crystal  space group  functional  magnetic moment per atom [μB per atom]
LuSc6Se8  P63mc  r2SCAN  0.00
vanadium pentoxide  Cc, monoclinic  r²SCAN+D4  0.00
Ti3Ge  Pm-3m, cubic  r²SCAN+rVV10  0.00
CuMgV2O7  P2/c, monoclinic  r²SCAN+U  0.00
HfIrSn  P-62m, hexagonal  r2SCAN  0.00
TcAlSi  P4/nmm, tetragonal  HSEsol  0.00
Ag3SbS4  Pmn21  HSE06  0.00
Ir4Ge3As2Se3  P1, triclinic  r²SCAN+rVV10  0.00